Computed values

Task: estimate the r2SCAN+rVV10 result for amorphous Sb39Ag5Se56 (remark: a learned potential made the glass).
Answer: dens. 5.405 g cm⁻³, elastic modulus (E) 19.0 GPa, average coordination number 2.75, average bond length 2.666 Å and E_form -0.167 eV per atom

Q: What does r2SCAN+rVV10 give for amorphous Sb35Sn15Se50 (remark: a learned potential made the glass)?
A: The dens. is 5.478 g cm⁻³, the elastic modulus (E) is 23.7 GPa, the average coordination number is 2.79, the average bond length is 2.739 Å and the E_form is -0.197 eV per atom.

Q: What does r2SCAN+rVV10 give for a-Si₃₀.₃B₁.₇Zr₁.₇O₆₆.₄ (remark: a learned potential made the glass)?
A: The dens. is 2.330 g cm⁻³, the elastic modulus (E) is 64.0 GPa, the average number of nearest neighbors per cation is 3.98, the average bond length is 1.630 Å and the E_form is -2.98 eV per atom.

Q: What does DFT-r2SCAN give for amorphous Ni50W24Ta14B12 (remark: a learned potential made the glass)?
A: The dens. is 13.42 g cm⁻³, the average coordination number is 11.9, the average bond length is 2.579 Å and the E_form is 0.00217 eV per atom.

Task: estimate the r2SCAN with HSE06's shift result for non-crystalline Ta₀.₅Bi₀.₂₆Nb₀.₂₄O₂.₂₄ (remark: a learned potential made the glass).
Answer: calculated Tauc optical gap 4.19 eV and index of refraction (n) for 633 nm light 2.168

Task: estimate the DFT-r2SCAN result for amorphous Si40Mg36Al24 oxide (remark: a learned potential made the glass).
Answer: DC dielectric constant 6.76

Task: estimate the DFT-r2SCAN result for amorphous Zr54Ti46 oxide (remark: a learned potential made the glass).
Answer: DC dielectric constant 26.1

Task: estimate the r2SCAN with HSE06's shift result for a-Zn₁₇.₈Ge₉.₇W₇.₄In₂.₂O₆₂.₈ (remark: a learned potential made the glass).
Answer: calculated Tauc optical gap 3.98 eV and index of refraction (n) for 633 nm light 1.901

Q: What does r2SCAN with HSE06's shift give for amorphous germanium-arsenic-antimony-tellurium (6 at.% Ge, 44 at.% As, 13 at.% Sb and 37 at.% Te) (remark: a learned potential made the glass; this method failed a lab check: Tauc gap, between like materials)?
A: The calculated Tauc optical gap is 0.724 eV.

Q: What does r2SCAN+rVV10 give for a-SiCN:H (20 at.% Si, 32 at.% C, 28 at.% N and 20 at.% H, ρ = 2.563 g/cm³) (remark: a learned potential made the glass)?
A: The elastic modulus (E) is 209 GPa, the average coordination number is 3.35, the average bond length is 1.642 Å, the E_form is -0.332 eV per atom and the scalar pressure is 3.1 GPa.

Q: What does DFT-r2SCAN give for amorphous silicon-tellurium-sulfur (32 at.% Si, 50 at.% Te and 18 at.% S) (remark: a learned potential made the glass)?
A: The DC dielectric constant is 9.07.

Task: estimate the DFT-r2SCAN result for a-Si₁₅.₉Al₁₅.₅Mg₆.₉O₆₁.₈ (remark: a learned potential made the glass).
Answer: E_form -2.99 eV per atom

Q: What does r2SCAN+rVV10 give for a-Si₃₈.₈O₂₈.₁N₃₃ (remark: a learned potential made the glass)?
A: The dens. is 2.890 g cm⁻³, the elastic modulus (E) is 190 GPa, the average number of nearest neighbors per cation is 4.01, the average bond length is 1.700 Å and the E_form is -1.84 eV per atom.

Q: What does r2SCAN with HSE06's shift give for a-Si₀.₁₆₇B₀.₃₃₃N₀.₅:H (40 at.% H, ρ = 1.727 g/cm³) (remark: a learned potential made the glass; this method failed a lab check: refractive index)?
A: The index of refraction (n) for 633 nm light is 1.790.

Task: estimate the r2SCAN+rVV10 result for a-SiCN:H (28 at.% Si, 27 at.% C, 7 at.% N and 38 at.% H, ρ = 2.409 g/cm³) (remark: a learned potential made the glass).
Answer: elastic modulus (E) 181 GPa, average bond length 1.850 Å, E_form -0.142 eV per atom and scalar pressure 5.2 GPa

Task: estimate the DFT-r2SCAN result for a-Zn₂₉.₆W₈.₁Si₂.₈O₅₉.₅ (remark: a learned potential made the glass).
Answer: DC dielectric constant 14.4

Task: estimate the DFT-r2SCAN result for non-crystalline Hf₀.₄Lu₀.₃Zr₀.₁₆Ta₀.₁₄O₁.₉₂ (remark: a learned potential made the glass).
Answer: DC dielectric constant 19.0

Task: estimate the DFT-r2SCAN result for amorphous Bi64Pb36 oxide (remark: a learned potential made the glass).
Answer: DC dielectric constant 21.9

Task: estimate the DFT-r2SCAN result for a-Hf₂₁Si₁₅.₂Al₂.₇O₃₀.₆N₃₀.₆ (remark: a learned potential made the glass).
Answer: DC dielectric constant 15.5

Q: What does r2SCAN with HSE06's shift give for amorphous La59Ti41 oxide (remark: a learned potential made the glass)?
A: The calculated Tauc optical gap is 4.56 eV and the index of refraction (n) for 633 nm light is 2.146.

Task: estimate the DFT-HSE06 result for a-Ta₁₅.₃Al₁₁.₉La₆.₈O₆₆.₁ (remark: a learned potential made the glass).
Answer: calculated gap with tail states 5.06 eV

Q: What does r2SCAN+rVV10 give for amorphous germanium-antimony-tellurium (7 at.% Ge, 39 at.% Sb and 54 at.% Te) (remark: a learned potential made the glass)?
A: The dens. is 5.786 g cm⁻³, the elastic modulus (E) is 20.2 GPa, the average coordination number is 2.70, the average bond length is 2.862 Å and the E_form is 0.0223 eV per atom.

Q: What does r2SCAN+rVV10 give for a-Hf₂₀.₅Lu₁₅.₄O₆₄.₁ (remark: a learned potential made the glass)?
A: The dens. is 9.386 g cm⁻³, the elastic modulus (E) is 138 GPa, the average number of nearest neighbors per cation is 6.32, the average bond length is 2.164 Å and the E_form is -3.75 eV per atom.

Q: What does r2SCAN with HSE06's shift give for a-In₂₇.₃Si₈.₂Zn₃.₅O₆₀.₉ (remark: a learned potential made the glass)?
A: The index of refraction (n) for 633 nm light is 1.961.